First-principles data

1. SiO2/GaN structure with polar interfaces, N vacancy (charge +3; 3.9 Å into the GaN from the interface at the Ga face (0001) of GaN; nearest its centre are Ga at 2.4 Å, Ga at 2.4 Å and Ga at 2.5 Å) in a stack: PBEsol on HSE06 geometries (remark: atoms' shifts narrowly missed their lab check; one small model of the interface; an unsure alignment) defect-induced initial-state Ga 2p binding-energy shift averaged over 2 atoms 2.4 Å from the defect center 2.00 eV, initial-state ΔBE(Ga 2p) due to the defect (single atom, lower ΔBE of 2 site types 2.5 Å from defect center) 1.77 eV, defect-induced Ga 2p core-level binding energy shift (initial-state approximation, single atom at 2.5 Å from the defect centre, higher-valued of 2 groups there) 1.93 eV, change in N 1s binding energy on introducing the defect (initial-state model, 2-atom average for the lower-valued of 2 kinds of site 3.1 Å from the defect centre) 1.31 eV, defect-induced N 1s core-level binding energy shift (initial-state approximation, single atom at 3.1 Å from the defect centre, higher-valued of 2 groups there) 1.54 eV, defect-induced N 1s BE shift without final-state effects (one atom 3.2 Å from the defect center, 3rd highest signed value of the 3 site types there) 1.21 eV